First-principles data

triclinic Cu3Ta2O8 (No. 2) (temperature: 300) was studied in Boltzmann equation in PET-OMat, on a structure that the potential relaxed and DFT didn't (remark: without scattering by spins), where its κ_ph,b (300 K, MLIP + BTE) equals 5.91 W m-1 K-1 and its phonon thermal conductivity along the c axis at 300 K from the BTE with an ML potential equals 3.72 W m-1 K-1.

monoclinic Sr3Ca2Ge2N6 (No. 15) was studied in r2SCAN with the gap of HSE06, with independent particles, where its Im(ñ) of the film at 193 nm equals 1.06 and its film n at 193 nm equals 2.33.